First-principles data

Within r²SCAN, a thin (100)-oriented layer of ReCoB (film thickness ~8 Å) is found to have a workfunction of 5.34 eV. MgPtO2 (R-3m) was studied in MACE-MPA-0 (machine-learned potential), where its minimum optical phonon frequency ω_min at the Γ point (imaginary modes negative) equals 142.2 1/cm. A two-dimensional structure of ordered Sn0.75Ge0.25O (I4mm, No. 107) (thickness 1 layer) was studied in TPSS (remark: doubtful), where its direction-averaged hole mass m_h (harmonic mean) equals 6.071 m0. The Mg_In defect (next to 4 P) in ordered In0.4Al0.6P0.8As0.2 (R3m, No. 160) (1 out of 8) was studied in GGA-PBE (remark: doubtful: it includes the strain energy of another functional's geometry), where its substitution energy E_sub equals 0.17 eV. Within GGA-PBE, the (100) surface of Ti6CN5 (C2/m) (9.0 Å film) is found to have an E_surf of 2.55 J/m^2. Within rev-vdW-DF2, the C_i (q = 0) defect in HfTaNbC3 (P3m1, No. 156) (24-atom supercell, elemental reference states) (remark: doubtful: it includes the strain energy of another functional's geometry) is found to have a ΔE_f of 4.61 eV. A two-dimensional structure of Mo3ReS8 (Pm, No. 6) (thickness 1 layer) was studied in PBE+D3(BJ), where its energy of cleavage equals 0.57 J/m^2. Within GGA-PBE, the In_Sn defect (site 1 of 2) in BeCdSn2P4 (I-4, No. 82) (1 out of 8) is found to have a calculated maximum gap around the Fermi energy of 0.668 eV and a calculated energy separation between the highest filled and lowest empty states of 0.000 eV. A sheet of Sb2S3 (R-3m) (3 layers) was studied in r2SCAN+D4 (remark: doubtful), where its direction-averaged hole mass m_h (harmonic mean) equals 8.159 m0. Within GGA-PBEsol, C substituting for N (next to 2 Ge) in NaLiGe2Si2N6 (Cm) (5.56% C) is found to have a calculated maximum gap around the Fermi energy of 2.178 eV and a calculated energy separation between the highest filled and lowest empty states of 0.846 eV. CoPt2Ni (Pmmm, No. 47) was studied in PET-OMat-S (machine-learned potential), where its minimum optical phonon frequency ω_min at the Γ point (imaginary modes negative) equals 81.19 1/cm. Within GGA-PBE, the Au_Cu defect in AgCuAl2 (R3m, No. 160) (dopant: Au, 11.1%) is found to have a near-Fermi-level density of states (DOS, window half-width ≈ 0.4 eV) of 0.319 states/eV per atom. CsCl-type CsBr was studied in PBE+D3(BJ), where its volume equals 40.0 Å^3/atom. wurtzite GaSb (P6_3mc, No. 186) was studied in GGA-PBE, where its volume equals 29.9 Å^3/atom. Within GGA-PBEsol, the Ga_Si defect in ordered TiSi0.5Ge0.5 (Pmmm, No. 47) (dopant: Ga, 25%) is found to have a near-Fermi-level density of states (DOS, window half-width ≈ 0.4 eV) of 0.616 states/eV per atom. Within DFT-LDA, the Al_Si defect in ordered Ge0.5Si0.5O2 (C2, No. 5) (1 out of 6) is found to have a calculated maximum gap around the Fermi energy of 3.899 eV and a calculated energy separation between the highest filled and lowest empty states of 0.000 eV.